{"formula": "orthorhombic CdIn", "sg": "Pmmn, orthorhombic", "xc": "PBE+D3", "computed band gap [eV]": 0.00}
{"formula": "rhombohedral ordered Mg0.5Cd0.5S", "sg": "R-3m, rhombohedral", "xc": "PBE0@PBE", "computed band gap [eV]": 3.03}
{"formula": "LaScAl2O6", "sg": "P4/mmm", "case": "at 10 GPa", "xc": "DFT-PBE", "computed band gap [eV]": 2.02}
{"formula": "WMo3Te8", "sg": "Pmm2", "case": "+2% biaxial strain in the (010) plane, other dimensions held", "xc": "rev-vdW-DF2", "computed band gap [eV]": 0.64}
{"formula": "trigonal In2AlAs3", "sg": "P3m1, trigonal", "xc": "GW (G0W0 from PBE)", "computed band gap [eV]": 0.84}
{"formula": "monoclinic ordered Cs0.5Rb0.5I4", "sg": "Pc, monoclinic", "case": "biaxially strained by -1% in the (001) plane", "xc": "HSE06@PBE", "computed band gap [eV]": 2.62}
{"formula": "trigonal HfTi2MoN4", "sg": "P3m1, trigonal", "case": "at 4.5 GPa", "xc": "DFT-PBE", "computed band gap [eV]": 0.00}
{"formula": "tetragonal Ru4Rh", "sg": "I4/mmm, tetragonal", "xc": "DFT-PBE", "computed band gap [eV]": 0.00}
{"formula": "antifluorite dipotassium selenide", "sg": "Fm-3m, cubic", "case": "constrained to the K2S lattice", "xc": "PBEsol0", "computed band gap [eV]": 3.85}
{"formula": "wurtzite aluminium arsenide", "sg": "P6_3mc, hexagonal", "case": "constrained to the GaAs lattice", "xc": "DFT-HSE06", "computed band gap [eV]": 2.40, "expt.": "unstrained AlAs (F-43m): band gap 2.16 eV (298 K)"}
{"formula": "rhombohedral ordered Mg0.5Cd0.5Te", "sg": "R3m, rhombohedral", "xc": "DFT (LDA)", "computed band gap [eV]": 1.25}
{"formula": "rutile (titania)", "xc": "PBE0", "computed band gap [eV]": 4.08, "expt.": "band gap 3.05 eV (rutile, crystalline)"}